Simulation summary

Formula & Symmetry & Method & Result \\
\hline
ordered In$_{0.25}$Ga$_{0.75}$BO$_3$ & No. 14 & r2SCAN+rVV10 & bulk modulus B 206 GPa \\
Ge & No. 63 & r2SCAN+rVV10 & total magnetic moment per atom 0.00 μ_B/atom \\
NaCuS$_2$(100) surface & No. 12 & r²SCAN & surface energy γ 0.33 J/m² \\
Cs$_2$AgVTe$_4$ & No. 70 & DD-r2SCANH with spin-orbit coupling & calculated bandgap energy 1.73 eV \\
Ba$_6$ZnSnO$_2$ & No. 38 & r²SCAN & bulk modulus B 28 GPa \\
BiHgO$_2$Cl & No. 12 & HSE & calculated smallest direct band-gap energy E$_g$,dir 3.41 eV \\
Ta$_3$W$_{12}$ReN$_{24}$ & No. 162 & r²SCAN & density ρ 12.32 g/cm^3; decomposition energy ΔE$_d$ (compound minus competing phases) 3 meV/atom; cohesive energy 6.73 eV per atom; electronic DOS g(E$_F$) 0.12 per eV per atom \\
K$_6$MnSe$_4$ & No. 186 & r2SCAN+rVV10 & formation energy from the elements -1.31 eV per atom \\